First-principles data

| Crystal | Symmetry | System | observed | Theory | Remark | Result |
|---|---|---|---|---|---|---|
| SnV4N2Se | P-6m2, No. 187 | - | - | r2SCAN meta-GGA | doubtful | net magnetization 0.01 Bohr magnetons per atom |
| MgSnSe2 | P6_3mc, No. 186 | - | - | r2SCAN+rVV10 | - | calculated band-gap energy 1.14 eV |
| RhPdBaGe2 | I-4m2, No. 119 | constrained to the BaCoRhGe2 lattice | - | DFT (PBEsol) | - | electronic DOS in a window of about ±0.2 eV centered on the Fermi energy 0.641 states/eV per atom; ħω_p (directional average) 4.088 eV; intraband plasma frequency ω_p (E ∥ ab) 3.806 eV; intraband plasma energy for polarisation parallel to the c axis 4.599 eV; ⟨ρλ⟩ (orientational average) 14.16 10⁻¹⁶ Ω m²; in-plane ρλ product 14.48 10⁻¹⁶ Ω m² |
| PdNbSi | P-62m, No. 189 | - | - | MACE-MPA-0 (machine-learned potential) | - | incompressibility 193 GPa |
| magnesium metagermanate | R32, No. 155 | - | - | DFT (PBEsol) | - | Voigt–Reuss–Hill shear modulus 103.0 GPa; aggregate Young's modulus Y (VRH) 260.7 GPa; elastic constant C11 323.2 GPa; elastic constant C12 130.7 GPa; elastic constant C13 101.3 GPa |
| TiNbTaSi6 | P2, No. 3 | - | - | r2SCAN+SOC | - | E_f -0.52 eV per atom |
| Pt3Fe | P4/mmm, No. 123 | - | Pt3Fe (Cu3Au type, Pm-3m): ordered moment 3.3 μB (for Fe, 0 K, saturation moment) | r2SCAN meta-GGA | - | electronic DOS in a window of about ±0.4 eV centered on the Fermi energy 0.703 states/eV per atom; maximum spin magnetic moment on a single atom 3.626 μB |
| TbOF | P4/nmm, No. 129 | - | - | DFT (PBEsol) | - | volume per atom 11.7 Å^3/atom |
| BiScSe2Cl2 | Cm, No. 8 | - | - | MACE-MPA-0+D3(BJ) (machine-learned potential) | - | volume per atom 27.5 Å^3/atom |
| AlScZn3S6 | R3m, No. 160 | - | - | rVV10 | - | volume per atom 20.8 Å^3/atom |
| SnAg2Mg | P4/mmm, No. 123 | - | - | WC | doubtful | average band velocity magnitude at E_F 10.51 10⁵ m/s |
| Sn3Ge2C | I-4m2, No. 119 | +2% [001] uniaxial strain | - | OFR2 | - | electronic DOS in a window of about ±0.2 eV centered on the Fermi energy 0.148 states/eV per atom |
| La2MgSiO6 | C2/m, No. 12 | - | - | HSE06 hybrid DFT | - | calculated E_g^dir 5.289 eV |
| Cd4CsP2As | P4/mmm, No. 123 | - | - | DFT (PBEsol) | - | volume per atom 25.8 Å^3/atom |
| AlGa2ZnCa | I-4m2, No. 119 | - | - | HISS | - | volume per atom 19.3 Å^3/atom |
| Ag2ScF5 | Immm | - | - | DFT (PBEsol) | - | volume per atom 14.2 Å^3/atom |
| RhAuO2 | R-3m, No. 166 | - | - | optB88-vdW | - | incompressibility 176 GPa |
| GaTlCs2Se6 | Cm, No. 8 | - | - | HISS | - | calculated E_g^dir 1.094 eV; harmonic average of the effective mass of holes over crystal directions 0.792 m0 |
| Sr3BaO4 | P6_3/mmc, No. 194 | - | - | DFT (PBEsol) | doubtful: two programs disagree under PBEsol | mixing enthalpy with respect to P63/mmc BaO and P63/mmc SrO 29.45 meV atom⁻¹ |
| PbLi2GeCl6 | R3, No. 146 | - | - | HSE06 hybrid DFT | - | E_f -1.38 eV per atom |
| Ag2SnGeBr6 | R3 | -3% uniaxial strain along [0001] | - | DFT (PBEsol) | - | E_strained − E_unstrained 1.093 meV atom⁻¹; uniaxial stress (+ tensile, − compressive) -0.394 GPa |
| Nb4B2SnTe | P-6m2, No. 187 | - | - | r2SCAN meta-GGA | - | unit cell dimension a 3.419 angstrom; lattice parameter c 13.17 angstrom; ρ 7.966 g cm⁻³; mean NN distance 2.441 angstrom; shortest B nearest-neighbour distance 2.281 angstrom; longest B–neighbour distance in the first coordination sphere 2.292 angstrom |
| AgSrTeCl | P4/nmm, No. 129 | - | - | DFT-LDA | doubtful | direction-averaged optical dielectric constant 7.164; long-wavelength index of refraction (isotropic average) 2.677 |
| Cu2ScCaGe2 | P-3m1, No. 164 | - | - | optB86b-vdW | - | volume per atom 18.0 Å^3/atom |
| In2Na2S3Te | C2, No. 5 | - | - | r2SCAN meta-GGA | - | incompressibility 27 GPa |
| Pb5Se3Te2 | Immm | at 4 GPa | - | DFT (PBEsol) | - | calculated band-gap energy 0.00 eV |
| Pd2ScZn2 | C2/m, No. 12 | - | - | r2SCAN meta-GGA | - | volume per atom 15.8 Å^3/atom |
| GaInCa6O2 | Fm-3m, No. 225 | external pressure of 4 GPa | - | MACE-MPA-0 (machine-learned potential) | without LO-TO splitting | highest Γ-point phonon frequency 322 1/cm |
| Au3GaBi2 | I4/mmm | - | - | r2SCAN meta-GGA | - | lowest zone-center optical phonon frequency (negative if imaginary) -31.92 1/cm |
| ZrMo3C4 | I4/mmm | - | - | GAM | - | E_f 0.46 eV per atom |
| Ga2InN3 | P3m1, No. 156 | ε_biax = +2.4% in the (0001) plane, all other strains zero | - | GLLB-SC | - | calculated band-gap energy 1.04 eV |
| Zr3N2 | R-3c, No. 167 | - | - | DFT-LDA | - | electronic DOS in a window of about ±0.2 eV centered on the Fermi energy 0.437 states/eV per atom |